At the r2SCAN+rVV10 level, R-3m Sr3P2O8(0001) on R-3m Ba3P2O8(0001) shows a work of separation per unit area of 1.33 J/m2, a shortest distance across the interface of 2.75 Å and a dipole potential step across the interface of 0.192 eV. According to r2SCAN+rVV10, P21/c Co2Al9(101) with a Fm-3m Pt(111) overlayer, lattice match 2 has a work of separation per unit area of 4.40 J/m2, a shortest distance across the interface of 2.35 Å and a contact potential difference Φ(Pt) − Φ(Co2Al9) of 1.69 eV. At the r2SCAN+rVV10 level, I4/mcm CuAl2(110) with a P4/mmm TaRu(110) overlayer, lattice match 2 shows a work of separation per unit area of 3.72 J/m2, a shortest distance across the interface of 2.48 Å and a contact potential difference Φ(TaRu) − Φ(CuAl2) of 0.138 eV. At the r2SCAN+rVV10 level, Cu(111)/rock salt-type MgO(001) (remark: this method failed a lab check: a work of adhesion's change between two substrates) shows an interface separation energy of 0.830 J/m2, a W_ad (capped at 2γ_metal) of 0.830 J/m2 and an angle of contact of 124 °. As measured, Cu on MgO has a work of adhesion of 0.63 J/m² (liquid metal containing dissolved oxygen).